DFT results

Crystal & System & Method & Remark & Result \\
\hline
amorphous multicomponent oxide with In, Ga and Zn cations in a mole ratio of 2:1:2 & O atom (bonded to 1 In and 2 Zn; 3.09 Å from the defect) at interstitial H (charge -1; as a hydroxyl; nearest metals Zn at 2.5 Å, In at 2.7 Å, In at 2.8 Å, In at 3.0 Å and Zn at 3.1 Å) & DFT (r2SCAN) & such values missed their lab check; a learned potential made the glass; metals trap two of the electrons, and in HSE06 such forms are almost never as stable as charge +1; includes a lasting rearrangement of the glass & NQCC C_Q for ¹⁷O 5.46 MHz; η$_{Q}$ 0.30 \\
a-InZnO (In:Zn = 1:5) & O atom (bonded to 1 In and 4 Zn; 3.97 Å from the defect) at interstitial H (charge +1; as a hydroxyl; nearest metals Zn at 2.2 Å, Zn at 2.4 Å, Zn at 2.5 Å, Zn at 2.6 Å and Zn at 3.0 Å) & HSE06 on r²SCAN geometries & such values missed their lab check; a learned potential made the glass; includes a lasting rearrangement of the glass & NQCC C_Q for ¹⁷O -2.28 MHz \\
amorphous multicomponent oxide with In, Ga and Zn cations in a mole ratio of 3:1:1 & O atom (bonded to 3 In and 1 Zn; 3.96 Å from the defect) at an O vacancy with one H 3.9 Å away (charge +1; as H on metal; the missing O was bonded to 1 In and 3 Zn; the metals nearest to the vacant site are Zn at 2.0 Å, Zn at 2.1 Å, Zn at 2.4 Å, In at 2.5 Å and In at 3.0 Å) & HSE06 on r²SCAN geometries & such values missed their lab check; a learned potential made the glass & NQCC C_Q for ¹⁷O -2.40 MHz \\
a-InGaO (In:Ga = 2:1) & O atom (bonded to 2 In and 2 Ga; 2.54 Å from the defect) at interstitial H (charge +1; as a hydroxyl; nearest metals In at 2.5 Å, In at 2.7 Å, Ga at 2.7 Å, In at 2.7 Å and In at 2.9 Å) & HSE06 on r²SCAN geometries & such values missed their lab check; a learned potential made the glass & NQCC C_Q for ¹⁷O -2.36 MHz \\
amorphous InGaZnO$_{4}$ with a low mass density of 5.53 g cm⁻³ & O atom (bonded to 1 In and 2 Ga; 2.86 Å from the defect) at an O vacancy with one H 3.2 Å away (charge -1; as H on metal; the missing O was bonded to 3 In and 1 Ga; the metals nearest to the vacant site are Zn at 1.4 Å, In at 1.8 Å, In at 2.3 Å, Ga at 3.0 Å and Ga at 3.5 Å) & LAK on r²SCAN geometries & such values missed their lab check; a learned potential made the glass; metals trap two of the electrons, and in HSE06 such forms are almost never as stable as charge +1; includes a lasting rearrangement of the glass & NQCC C_Q for ¹⁷O 3.49 MHz \\
amorphous multicomponent oxide with In, Ga and Zn cations in a mole ratio of 1:2:1 & O atom (bonded to 2 Ga and 2 Zn at 1.93 to 2.15 Å), quenched sample no. 7, free of defects & LAK on r²SCAN geometries & such values missed their lab check; a learned potential made the glass & NQCC C_Q for ¹⁷O -4.13 MHz \\
a-InGaO (In:Ga = 1:5) & O atom (bonded to 3 Ga; 2.64 Å from the defect) at interstitial H (charge +1; as a hydroxyl; nearest metals Ga at 2.4 Å, Ga at 2.5 Å, Ga at 2.7 Å, Ga at 2.7 Å and In at 3.5 Å) & DFT (r2SCAN) & such values missed their lab check; a learned potential made the glass; includes a lasting rearrangement of the glass & NQCC C_Q for ¹⁷O 5.17 MHz; η$_{Q}$ 0.31 \\
amorphous Ga-Zn oxide (Ga:Zn = 2:1) & O atom (bonded to 3 Ga; 2.25 Å from the defect) at an O vacancy (charge +2; the missing O was bonded to 2 Ga and 1 Zn; nearest metals Ga at 2.3 Å, Ga at 2.5 Å, Ga at 2.6 Å, Zn at 3.1 Å and Ga at 3.4 Å) & HSE06 on r²SCAN geometries & such values missed their lab check; a learned potential made the glass & NQCC C_Q for ¹⁷O 6.89 MHz \\
a-InGaO (In:Ga = 3:1) & O atom (bonded to 2 In and 1 Ga; to 2 In and 2 Ga without the defect; 1.54 Å from the defect) at interstitial H (charge -1; as a hydroxyl; nearest metals Ga at 2.3 Å, In at 2.4 Å, Ga at 2.6 Å, In at 2.6 Å and In at 3.4 Å) & LAK on r²SCAN geometries & such values missed their lab check; a learned potential made the glass; it may ionize in a larger cell; metals trap two of the electrons, and in HSE06 such forms are almost never as stable as charge +1; the sign means little, as η is near 1 & NQCC C_Q for ¹⁷O 2.56 MHz \\
a-GaZnO (Ga:Zn = 1:1) & O atom (of a hydroxyl; neighbours Ga at 1.86 Å (which has 4 O), Zn at 2.16 Å (4 O), Zn at 2.20 Å (4 O); H at 1.046 Å; 1.05 Å from the defect) at interstitial H (charge -1; as a hydroxyl; nearest metals Ga at 2.3 Å, Zn at 2.4 Å, Zn at 2.6 Å, Zn at 2.7 Å and Zn at 2.9 Å) & LAK on r²SCAN geometries & such values missed their lab check; a learned potential made the glass; metals trap two of the electrons; the sign means little, as η is near 1 & NQCC C_Q for ¹⁷O 3.69 MHz; η$_{Q}$ 0.94 \\
amorphous multicomponent oxide with In, Ga and Zn cations in a mole ratio of 1:4:1 & O atom (bonded to 1 In, 2 Ga and 1 Zn at 1.89 to 2.27 Å), quenched sample no. 5, free of defects & r²SCAN with semicore states & such values missed their lab check; a learned potential made the glass & NQCC C_Q for ¹⁷O -1.73 MHz \\
amorphous multicomponent oxide with In, Ga and Zn cations in a mole ratio of 2:1:3 & O atom (bonded to 1 In and 2 Ga; 3.40 Å from the defect) at an O vacancy (charge 0; the missing O was bonded to 3 In; nearest metals In at 1.9 Å, In at 2.0 Å, In at 2.6 Å, Ga at 2.7 Å and Ga at 3.2 Å) & HSE06 on r²SCAN geometries & such values missed their lab check; a learned potential made the glass & NQCC C_Q for ¹⁷O 4.10 MHz \\
amorphous multicomponent oxide with In, Ga and Zn cations in a mole ratio of 5:1:6 & O atom (bonded to 1 In and 3 Zn; 2.86 Å from the defect) at an O vacancy (charge 0; the missing O was bonded to 2 In and 2 Zn; nearest metals In at 1.7 Å, Zn at 1.7 Å, In at 2.4 Å, Zn at 2.7 Å and Zn at 3.1 Å) & DFT (r2SCAN) & such values missed their lab check; a learned potential made the glass; the sign means little, as η is near 1 & NQCC C_Q for ¹⁷O 2.94 MHz; η$_{Q}$ 0.94 \\
amorphous multicomponent oxide with In, Ga and Zn cations in a mole ratio of 2:3:1 & O atom (bonded to 1 In, 2 Ga and 1 Zn; 2.89 Å from the defect) at interstitial H (charge -1; as a hydroxyl; nearest metals Ga at 2.5 Å, In at 2.7 Å, Ga at 2.9 Å, In at 2.9 Å and Ga at 3.1 Å) & LAK on r²SCAN geometries & such values missed their lab check; a learned potential made the glass; metals trap two of the electrons, and in HSE06 such forms are almost never as stable as charge +1 & NQCC C_Q for ¹⁷O 3.85 MHz \\
a-InZnO (In:Zn = 2:1) & O atom (bonded to 2 In and 2 Zn; 3.05 Å from the defect) at interstitial H (charge -1; as H on metal; nearest metals In at 1.9 Å, In at 1.9 Å, In at 2.5 Å, In at 3.1 Å and In at 3.4 Å) & DFT (r2SCAN) & such values missed their lab check; a learned potential made the glass; the structure isn't a minimum in HSE06; usually not the lowest form at this charge; includes a lasting rearrangement of the glass; the sign means little, as η is near 1 & NQCC C_Q for ¹⁷O 1.49 MHz; η$_{Q}$ 0.99 \\
amorphous In-Zn oxide (In:Zn = 5:1) & O atom (bonded to 3 In and 1 Zn; to 3 In without the defect; 3.18 Å from the defect) at interstitial H (charge -1; as H on metal; nearest metals In at 1.9 Å, In at 2.0 Å, Zn at 2.7 Å, In at 3.2 Å and In at 3.4 Å) & HSE06 on r²SCAN geometries & such values missed their lab check; a learned potential made the glass; usually not the lowest form at this charge & NQCC C_Q for ¹⁷O -2.69 MHz \\
a-InGaO (In:Ga = 1:1) & O atom (bonded to 3 In and 1 Ga; 3.80 Å from the defect) at two interstitial H from a split H2 (charge 0; as one H on metal and a hydroxyl; the metals nearest to either H are In at 1.8 Å, Ga at 2.3 Å, In at 2.7 Å, In at 2.7 Å and In at 2.8 Å) & HSE06 on r²SCAN geometries & such values missed their lab check; a learned potential made the glass; the sign means little, as η is near 1 & NQCC C_Q for ¹⁷O 2.73 MHz \\
amorphous Ga-Zn oxide (Ga:Zn = 1:5) & O atom (bonded to 1 Ga and 3 Zn; 2.82 Å from the defect) at an O vacancy (charge 0; the missing O was bonded to 4 Zn; nearest metals Zn at 1.6 Å, Zn at 1.7 Å, Zn at 1.7 Å, Zn at 2.0 Å and Zn at 3.1 Å) & HSE06 on r²SCAN geometries & such values missed their lab check; a learned potential made the glass; the sign means little, as η is near 1 & NQCC C_Q for ¹⁷O 4.78 MHz \\
amorphous In-Ga-Zn oxide (In:Ga:Zn = 3:2:1) & O atom (bonded to 2 In and 1 Ga; 2.88 Å from the defect) at an O vacancy holding one H (charge +1; as H on metal; the missing O was bonded to 2 In and 1 Ga; nearest metals Ga at 1.8 Å, In at 2.2 Å, In at 2.3 Å, In at 3.6 Å and Ga at 3.7 Å) & HSE06 on r²SCAN geometries & such values missed their lab check; a learned potential made the glass & NQCC C_Q for ¹⁷O 5.67 MHz \\
amorphous multicomponent oxide with In, Ga and Zn cations in a mole ratio of 1:1:2 & O atom (bonded to 2 In and 1 Ga at 1.81 to 2.12 Å), quenched sample no. 8, free of defects & LAK on r²SCAN geometries & such values missed their lab check; a learned potential made the glass & NQCC C_Q for ¹⁷O 4.48 MHz \\
a-GaZnO (Ga:Zn = 5:1) & O atom (bonded to 3 Ga; 2.74 Å from the defect) at an O vacancy (charge 0; the missing O was bonded to 3 Ga; nearest metals Ga at 1.4 Å, Ga at 1.6 Å, Ga at 2.0 Å, Ga at 2.8 Å and Zn at 3.1 Å) & HSE06 on r²SCAN geometries & such values missed their lab check; a learned potential made the glass & NQCC C_Q for ¹⁷O 4.96 MHz \\
a-InZnO (In:Zn = 1:2) & O atom (bonded to 2 In and 2 Zn; 3.06 Å from the defect) at an O vacancy (charge 0; the missing O was bonded to 1 In and 2 Zn; nearest metals Zn at 1.6 Å, Zn at 1.6 Å, In at 1.9 Å, Zn at 3.3 Å and Zn at 3.4 Å) & HSE06 on r²SCAN geometries & such values missed their lab check; a learned potential made the glass & NQCC C_Q for ¹⁷O -2.43 MHz \\
a-GaZnO (Ga:Zn = 1:2) & O atom (bonded to 1 Ga and 2 Zn; 3.16 Å from the defect) at an O vacancy (charge 0; the missing O was bonded to 1 Ga and 2 Zn; nearest metals Ga at 1.5 Å, Zn at 1.5 Å, Zn at 1.9 Å, Ga at 3.0 Å and Zn at 3.3 Å) & LAK on r²SCAN geometries & such values missed their lab check; a learned potential made the glass; the sign means little, as η is near 1 & NQCC C_Q for ¹⁷O 2.92 MHz \\
a-InGaO (In:Ga = 1:2) & O atom (bonded to 3 Ga at 1.86 to 1.89 Å), quenched sample no. 4, free of defects & LAK on r²SCAN geometries & such values missed their lab check; a learned potential made the glass & NQCC C_Q for ¹⁷O 6.71 MHz \\